Simulation summary

According to DFT-r2SCAN, an oxygen–hydrogen defect pair (O_As–H_i) in zinc blende gallium monoarsenide (No. 216) has a transition level ε(2+/0) measured from the VBM of 0.10 eV.
According to DFT-r2SCAN, a neutral chromium monovacancy (VCr) in tetragonal Cr5Si3 (No. 140) (4b site (0, 0.5, 0.25), under Cr-rich conditions) has an unrelaxed defect formation energy of 1.57 eV and a ΔM_tot of 1.9 Bohr magnetons.